PET-OMat-S (machine-learned potential) run on MgZn3CdTe5 in P1 finished: shear modulus (Hill average) = 17.62 GPa, Young's modulus (Hill average) = 45.93 GPa, highest zone-centre vibration of the computed cell = 242.3 cm⁻¹, energy of mixing from MgZn4Te5 and MgCd4Te5 in the I-4 structure = 1.897 meV/atom, Poisson's ratio (Hill average) = 0.303, longitudinal speed of sound in a polycrystal = 3.507 km/s
Stillinger-Weber (force field) run on Cd3HgSeS2Te in Cm, monoclinic finished: shear modulus (Hill average) = 28.22 GPa, Young's modulus (Hill average) = 72.06 GPa, highest zone-centre vibration of the computed cell = 357.4 cm⁻¹, energy of mixing from Cd3HgSe3Te and Cd3HgS3Te in the Cm structure = 2.411 meV/atom, Poisson's ratio (Hill average) = 0.277, longitudinal speed of sound in a polycrystal = 3.882 km/s
GGA-PBEsol run on K2ZnGeCl6 in R3, rhombohedral finished: shear modulus (Hill average) = 2.89 GPa, Young's modulus (Hill average) = 7.38 GPa, elastic constant C11 = 14.65 GPa, elastic constant C12 = 6.17 GPa, elastic constant C13 = 3.36 GPa, elastic constant C33 = 4.67 GPa
MACE-MPA-0 (machine-learned potential) run on Rb2TeO4 in I4/mmm, tetragonal finished: shear modulus (Hill average) = 33.43 GPa, Young's modulus (Hill average) = 83.29 GPa, elastic constant C11 = 137.5 GPa, elastic constant C12 = 27.46 GPa, elastic constant C13 = 21.60 GPa, elastic constant C33 = 87.63 GPa
MACE-MPA-0 (machine-learned potential) run on K2AuCl4 in P4/mmm finished: shear modulus (Hill average) = 6.78 GPa, Young's modulus (Hill average) = 17.45 GPa, elastic constant C11 = 32.85 GPa, elastic constant C12 = 5.53 GPa, elastic constant C13 = 6.49 GPa, elastic constant C33 = 21.96 GPa
PET-OMAD-S (machine-learned potential) run on LuTi2AlGa3 in Fmm2, orthorhombic finished: shear modulus (Hill average) = 52.01 GPa, Young's modulus (Hill average) = 131.5 GPa, highest zone-centre vibration of the computed cell = 345.9 cm⁻¹, energy of mixing from LuTi2Ga4 and LuTi2Al4 in the I4/mmm structure = -4.891 meV/atom, Poisson's ratio (Hill average) = 0.264, longitudinal speed of sound in a polycrystal = 4.775 km/s
PET-MAD-S 1.6 (machine-learned potential) run on MoV2C2 in R-3m, rhombohedral finished: shear modulus (Hill average) = 159.4 GPa, Young's modulus (Hill average) = 392.9 GPa, elastic constant C11 = 490.4 GPa, elastic constant C12 = 100.4 GPa, elastic constant C13 = 133.3 GPa, elastic constant C33 = 487.7 GPa
HSE06+D3(BJ) run on PbMnBr2I2 in C2/m, monoclinic finished: shear modulus (Hill average) = 10.54 GPa, Young's modulus (Hill average) = 26.96 GPa, largest spin moment on one atom = 4.645 μB, Poisson's ratio (Hill average) = 0.278
MACE-MPA-0 (machine-learned potential) run on KRb3SeTe in R3m, rhombohedral finished: shear modulus (Hill average) = 7.27 GPa, Young's modulus (Hill average) = 18.74 GPa, highest zone-centre vibration of the computed cell = 106.2 cm⁻¹, energy of mixing from Rb4SeTe and K4SeTe in the R-3m structure = 8.478 meV/atom, Poisson's ratio (Hill average) = 0.288, longitudinal speed of sound in a polycrystal = 2.893 km/s
SevenNet-0 (machine-learned potential) run on Rb2CdF4 in I4/mmm, tetragonal finished: shear modulus (Hill average) = 15.53 GPa, Young's modulus (Hill average) = 40.49 GPa, elastic constant C11 = 66.17 GPa, elastic constant C12 = 16.78 GPa, elastic constant C13 = 20.82 GPa, elastic constant C33 = 60.90 GPa
SevenNet-0 (machine-learned potential) run on LuPd4In in F-43m, cubic finished: shear modulus (Hill average) = 27.40 GPa, Young's modulus (Hill average) = 77.27 GPa, elastic constant C11 = 165.8 GPa, elastic constant C12 = 132.2 GPa, elastic constant C44 = 38.06 GPa, Poisson's ratio (Hill average) = 0.410
PET-MAD-S 1.6+D3(BJ) (machine-learned potential) run on Mg2Cd3S3Se2 in R3m, rhombohedral finished: shear modulus (Hill average) = 17.05 GPa, Young's modulus (Hill average) = 46.44 GPa, elastic constant C11 = 82.57 GPa, elastic constant C12 = 43.95 GPa, elastic constant C13 = 38.92 GPa, elastic constant C33 = 94.44 GPa
PET-OMat-S+D3(BJ) (machine-learned potential) run on AlSiS3 in P-31m, trigonal finished: shear modulus (Hill average) = 17.41 GPa, Young's modulus (Hill average) = 45.77 GPa, elastic constant C11 = 162.8 GPa, elastic constant C12 = 39.21 GPa, elastic constant C13 = 8.87 GPa, elastic constant C33 = 35.47 GPa
PET-MAD-S 1.6+D3(BJ) (machine-learned potential) run on Zn2PAt in I-42d, tetragonal finished: shear modulus (Hill average) = 19.93 GPa, Young's modulus (Hill average) = 52.12 GPa, elastic constant C11 = 60.80 GPa, elastic constant C12 = 33.01 GPa, elastic constant C13 = 38.28 GPa, elastic constant C33 = 68.19 GPa
PET-MAD-S 1.6 (machine-learned potential) run on Ba3MgN in Pm-3m finished: shear modulus (Hill average) = 17.37 GPa, Young's modulus (Hill average) = 43.78 GPa, elastic constant C11 = 64.52 GPa, elastic constant C12 = 13.32 GPa, elastic constant C44 = 13.34 GPa, Poisson's ratio (Hill average) = 0.260
PET-MAD-S 1.6 (machine-learned potential) run on Cd2SrS3 in Immm finished: shear modulus (Hill average) = 29.74 GPa, Young's modulus (Hill average) = 77.71 GPa, Poisson's ratio (Hill average) = 0.306, longitudinal speed of sound in a polycrystal = 4.617 km/s, transverse speed of sound in a polycrystal = 2.439 km/s, elastic Debye temperature = 287.0 K
PET-OMAD-S (machine-learned potential) run on LiAlGe in F-43m, cubic finished: shear modulus (Hill average) = 43.73 GPa, Young's modulus (Hill average) = 105.0 GPa, elastic constant C11 = 108.7 GPa, elastic constant C12 = 33.09 GPa, elastic constant C44 = 48.20 GPa, Poisson's ratio (Hill average) = 0.200
PET-OMAD-S (machine-learned potential) run on rock-salt TlCl finished: shear modulus (Hill average) = 6.09 GPa, Young's modulus (Hill average) = 16.77 GPa, elastic constant C11 = 49.90 GPa, elastic constant C12 = 9.02 GPa, elastic constant C44 = 1.84 GPa, Poisson's ratio (Hill average) = 0.377; vs experiment: TlCl (Pm-3m): shear modulus 9.2 GPa, Young's modulus 25 GPa, Poisson's ratio 0.33
PET-MAD-S 1.6 (machine-learned potential) run on PtPbF6 in R-3, rhombohedral finished: shear modulus (Hill average) = 7.41 GPa, Young's modulus (Hill average) = 20.00 GPa, elastic constant C11 = 31.37 GPa, elastic constant C12 = 16.30 GPa, elastic constant C13 = 17.40 GPa, elastic constant C33 = 34.64 GPa
PET-OMAD-S (machine-learned potential) run on CdZn5STe3Se2 in Cm, monoclinic finished: shear modulus (Hill average) = 23.26 GPa, Young's modulus (Hill average) = 60.96 GPa, highest zone-centre vibration of the computed cell = 300.0 cm⁻¹, energy of mixing from CdZn5SSe5 and CdZn5STe5 in the Cm structure = 13.28 meV/atom, Poisson's ratio (Hill average) = 0.310, longitudinal speed of sound in a polycrystal = 3.914 km/s
GGA-PBEsol run on RbMgSbBr6 in P312, trigonal finished: shear modulus (Hill average) = 4.99 GPa, Young's modulus (Hill average) = 13.24 GPa, elastic constant C11 = 26.49 GPa, elastic constant C12 = 14.18 GPa, elastic constant C13 = 9.45 GPa
MACE-MPA-0+D3(BJ) (machine-learned potential) run on K3BO3 in P6_3/m, hexagonal finished: shear modulus (Hill average) = 7.56 GPa, Young's modulus (Hill average) = 20.12 GPa, elastic constant C11 = 30.96 GPa, elastic constant C12 = 17.80 GPa, elastic constant C13 = 11.95 GPa, elastic constant C33 = 34.22 GPa
r²SCAN run on InGaV2O8 in C2/m finished: shear modulus (Hill average) = 54.69 GPa, Young's modulus (Hill average) = 138.7 GPa, highest zone-centre vibration of the computed cell = 961.5 cm⁻¹, energy of mixing from InVO4 and GaVO4 in the Cmcm structure = -1.058 meV/atom, Poisson's ratio (Hill average) = 0.268, longitudinal speed of sound in a polycrystal = 6.143 km/s
MACE-MPA-0 (machine-learned potential) run on K2NaLiZn2O4 in Cm, monoclinic finished: shear modulus (Hill average) = 22.04 GPa, Young's modulus (Hill average) = 54.96 GPa, Poisson's ratio (Hill average) = 0.247, longitudinal speed of sound in a polycrystal = 4.433 km/s, transverse speed of sound in a polycrystal = 2.569 km/s, elastic Debye temperature = 343.7 K
GGA-PBEsol run on NaAgPtBr6 in P312, trigonal finished: shear modulus (Hill average) = 3.77 GPa, Young's modulus (Hill average) = 10.55 GPa, elastic constant C11 = 32.54 GPa, elastic constant C12 = 21.68 GPa, elastic constant C13 = 10.10 GPa
PET-OMat-S (machine-learned potential) run on AuSnAs in R3m, rhombohedral finished: shear modulus (Hill average) = 17.07 GPa, Young's modulus (Hill average) = 44.71 GPa, elastic constant C11 = 49.19 GPa, elastic constant C12 = 14.05 GPa, elastic constant C13 = 27.96 GPa, elastic constant C33 = 182.7 GPa
MACE-MPA-0 (machine-learned potential) run on AlB2P2As in Imm2, orthorhombic finished: shear modulus (Hill average) = 51.13 GPa, Young's modulus (Hill average) = 130.3 GPa, Poisson's ratio (Hill average) = 0.274, Vickers hardness (empirical estimate) = 7.721 GPa, longitudinal speed of sound in a polycrystal = 6.923 km/s, transverse speed of sound in a polycrystal = 3.861 km/s
PET-OMAD-S (machine-learned potential) run on Al2STe2 in Imm2, orthorhombic finished: shear modulus (Hill average) = 17.79 GPa, Young's modulus (Hill average) = 43.09 GPa, Poisson's ratio (Hill average) = 0.211, longitudinal speed of sound in a polycrystal = 3.474 km/s, transverse speed of sound in a polycrystal = 2.103 km/s, elastic Debye temperature = 227.4 K
PET-OMat-S (machine-learned potential) run on SrS3 in P-42_1m, tetragonal finished: shear modulus (Hill average) = 20.18 GPa, Young's modulus (Hill average) = 51.71 GPa, elastic constant C11 = 64.09 GPa, elastic constant C12 = 43.97 GPa, elastic constant C13 = 18.46 GPa, elastic constant C33 = 67.36 GPa
MACE-MPA-0 (machine-learned potential) run on CsKRb2Ag4Te4 in I4mm, tetragonal finished: shear modulus (Hill average) = 8.98 GPa, Young's modulus (Hill average) = 23.06 GPa, elastic constant C11 = 36.20 GPa, elastic constant C12 = 12.60 GPa, elastic constant C13 = 11.93 GPa, elastic constant C33 = 21.14 GPa
GGA-PBEsol run on GeSi5 in P2/m finished: shear modulus (Hill average) = 60.17 GPa, Young's modulus (Hill average) = 147.6 GPa, Poisson's ratio (Hill average) = 0.226, Vickers hardness (empirical estimate) = 9.086 GPa, longitudinal speed of sound in a polycrystal = 7.682 km/s
SevenNet-l3i5 (machine-learned potential) run on K2PbF2Cl2 in I4/mmm, tetragonal finished: shear modulus (Hill average) = 10.76 GPa, Young's modulus (Hill average) = 28.00 GPa, elastic constant C11 = 60.79 GPa, elastic constant C12 = 11.36 GPa, elastic constant C13 = 9.56 GPa, elastic constant C33 = 35.13 GPa